Calculated properties

Within HSE06 (CP2K, on relaxed structures, arrangements: 3, force limit: 0.02), Si hopping along Si¹⁺-O-Si³⁺ at a Si(110)/SiO2 interface, model G (across 28: Si-O-Si 150°) at -3.0% strain is found to have a migration barrier of 1.39 eV.
Within r²SCAN (CP2K, relaxed, arrangements: 3, mesh: 1, test path: True), a single boron atom diffusing along the Si⁰–Si⁺¹–O route (entry 66, with a 2.44 Å Si–Si bond and a 167° Si–O–Si angle) at the model B interface of (001) silicon with SiO2 in a system carrying charge +1 is found to have a migration barrier of 1.12 eV.